Computed values

rhombohedral CsRbBr2F12 (space group R-3m); vdW-DF (remark: doubtful: the result may owe much to the strain of another method's geometry); effective mass of electrons: 4.12 mₑ
monoclinic Ca2CdI6 (space group C2/m); r²SCAN+D3(BJ)-ATM (remark: doubtful); effective mass of electrons: 0.42 mₑ